Computed values

PET-OMat-S (machine-learned potential) predicts that a neutral vacancy on the C sublattice (v<sub>C</sub>) (next to 2 Nb, 3 Ta and 1 V) in monoclinic Ta<sub>3</sub>NbV<sub>2</sub>C<sub>3</sub> (space group Cm) (27-atom simulation cell, with respect to the elemental phases) has a formation energy of 2.4 eV.

PET-OMat-S (machine-learned potential) gives a neutral Ga-on-Mn antisite in CuMn4GaSe8 (space group I-4m2) (28-atom cell, from the pure elements) a formation energy of 0.1 eV.

MGGAC gives a (101)-oriented film of Mg<sub>5</sub>Y (film thickness ca. 13 Å, Miller indices {301} referred to the underlying tetragonal lattice) a work function of 3.6 eV.

HSE06 gives a neutral vacancy on the Sb sublattice (VSb) (site 4 of 4) in tetragonal In<sub>6</sub>AlSb<sub>7</sub> (space group I-4m2) (28-atom supercell) a theoretical gap between filled and empty levels of 0.000 eV.

HISS gives a sheet of PtS2Cl2 (space group C2/m) (1 layer) a theoretical smallest direct gap of 1.792 eV.

BEEF-vdW predicts that the neutral K self-interstitial (K<sub>i</sub>) in tetragonal K<sub>5</sub>PdO<sub>2</sub>Br (space group P4/mmm) (36-atom simulation cell, with respect to the elemental phases) (remark: doubtful: it includes the strain energy of another functional's geometry) has a formation energy of 1.1 eV.

HSE06+D3(BJ) gives a Sb atom occupying a Ti lattice site (SbTi) in monoclinic HfTiSe<sub>3</sub>Te (space group P2<sub>1</sub>/m) (1 of 4 replaced) (remark: doubtful: the average over energy may be far from the value at the Fermi level itself, and can even change the other way) a density of states within about 0.4 eV of the Fermi level of 0.145 states/eV per atom.

r²SCAN predicts that hexagonal YCu<sub>3</sub>Al<sub>2</sub> (space group P6/mmm) has a lattice constant a of 5.252 Å and a lattice constant c of 3.945 Å.

PBEsol gives a (110)-oriented surface of cubic LaYRhCu (space group F-43m) (slab thickness = 4.9 Å) a surface energy of 0.8 J/m².

r²SCAN predicts that a Pb atom occupying a Ga lattice site (PbGa) in monoclinic Zr<sub>4</sub>GaGe<sub>7</sub> (space group C2) (1 of 4 replaced) has a lattice constant a of 5.384 Å, a lattice constant b of 5.382 Å, a lattice constant c of 15.46 Å, a mean distance from the doped site to its 8 nearest neighbours of 2.901 Å and a change in volume per atom of 1.333 %.

HSE12s gives a (110)-oriented surface of tetragonal YScIn<sub>2</sub>N<sub>4</sub> (space group P4mm) (slab thickness = 9.4 Å) a theoretical smallest direct gap of 1.918 eV.

LDA gives a (10-11)-oriented surface of rhombohedral Au<sub>6</sub>Cu<sub>7</sub> (space group R-3m) (slab thickness = 8.4 Å) a density of states within about 0.2 eV of the Fermi level of 0.308 states/eV per atom.

PBEsol+DMFT predicts that a F atom occupying an O lattice site (FO) (site 2 of 2) in tetragonal Ba<sub>2</sub>CaRuO<sub>6</sub> (space group I4/m) (1 of 18 replaced) (remark: not the ground state) has a largest lasting moment of a d shell in the paramagnet of 1.990 μB and a largest instantaneous moment of a d shell of 2.409 μB.

BEEF-vdW gives a (100)-oriented surface of tetragonal RuCo<sub>4</sub>Ni<sub>2</sub> (space group I4mm) (slab thickness = 6.3 Å) (remark: doubtful: it includes the strain energy of another functional's geometry) a surface energy of 2.3 J/m².

r2SCAN+SOC gives a (110)-oriented surface of tetragonal MgHfZrZn (space group P4mm) (slab thickness = 8.7 Å) a work function of 3.7 eV.

r²SCAN predicts that a (001)-oriented film of ScTiSi (thickness ≈ 7 Å, indices referred to the ordered cell, Y substituted for the outermost Sc) has a density of states within about 0.2 eV of the Fermi level of 0.670 states/eV per atom.